DFT results

According to DFT-PBEsol, a sheet of ZnO has an electron affinity of 3.7 eV.
At the DFT-PBE level, cinnabar HgTe shows a lattice constant a of 4.740 Å, a lattice constant c of 10.41 Å, a density of 8.073 g/cm³ and a mean distance to the nearest neighbour of 2.744 Å. Experiment gives HgTe (zincblende, F-43m) a density of 8.08 g/cm³.
At the LDA+SOC level, orthorhombic ordered AlAs0.5Sb0.5 [Pmm2] shows a density of states within about 0.2 eV of the Fermi level of 0.317 states/eV per atom and a mean Fermi velocity of 10.53 10⁵ m/s.
According to DFT-PBE, γ-MoC [P-6m2] (applied [1-100]–[11-20] shear of +2.25%) has a mean distance to the nearest neighbour of 2.192 Å, a shortest distance from Mo to its first shell of neighbours of 2.192 Å and a longest distance from Mo to its first shell of neighbours of 2.206 Å.
At the PET-OMat-S (machine-learned potential) level, trigonal Zn3Cd2CuO6 [P3m1] shows an elastic constant C44 of 24.26 GPa, a Poisson's ratio (Hill average) of 0.384, a longitudinal speed of sound in a polycrystal of 5.014 km/s, a transverse speed of sound in a polycrystal of 2.176 km/s and an elastic Debye temperature of 305.7 K.
At the PET-OMat-S (machine-learned potential) level, trigonal Zn6SeS2Te3 [P31m] shows a volume of 25 Å³/atom.
According to RPBE, SiSn [P63mc] has a theoretical band gap of 0.3 eV.
According to DFT (LDA), cubic SnHfSr2O6 [Fm-3m] (remark: doubtful: it includes the strain energy of another functional's geometry) has a formation energy of -3.2 eV/atom.
At the DFT-PBEsol level, tetragonal NbTa2C3 [I4/mmm] (applied [100]–[001] shear of +4.5%) shows a density of states within about 0.2 eV of the Fermi level of 0.278 states/eV per atom, an energy relative to the unstrained cell of 13.13 meV/atom and a shear stress of 8.408 GPa.
At the PET-OMat-S (machine-learned potential) level, CoAgCu2 [Pmm2] (-0.8% uniaxial strain along [001]) shows a volume of 13 Å³/atom.
According to PBE+D3(BJ), orthorhombic Cu5Cd3O8 [Imm2] (fixed Cd3Sn5O8 cell) has a magnetic moment of 0.0 μB/atom.
At the DFT-r2SCAN level, hexagonal Ni7Si4 [P-6m2] shows a density of states within about 0.4 eV of the Fermi level of 0.458 states/eV per atom.
According to DFT-PBEsol, Fe4Co5Pt [Cmmm] (+0.5% uniaxial strain along [001]) has a longest distance from Fe to its first shell of neighbours of 2.845 Å and a mean transverse strain of -0.161 %.
At the PET-MAD-S 1.6+D3(BJ) (machine-learned potential) level, cubic NaKGeF6 [F-43m] (-1% equibiaxial strain in (001)) shows a volume of 14 Å³/atom.
According to DFT-PBE, monoclinic ZnCd2CuO4 [Pm] has a density of 6.078 g/cm³, a mean distance to the nearest neighbour of 2.040 Å, a lattice constant a of 5.406 Å, a lattice constant b of 3.461 Å, a lattice constant c of 6.100 Å and a β of the conventional cell of 91.34 °.
At the DFT-PBE level, cubic ZrO2 [Fm-3m] shows a lattice constant a of 5.118 Å, a density of 6.104 g/cm³, a mean distance to the nearest neighbour of 2.216 Å, a shortest distance from Zr to its first shell of neighbours of 2.216 Å and a longest distance from Zr to its first shell of neighbours of 2.216 Å. Experiment gives it a = 5.07 Å (fluorite) and a density of 5.89 g/cm³ (cubic, single crystal, synthetic gem cubic zirconia).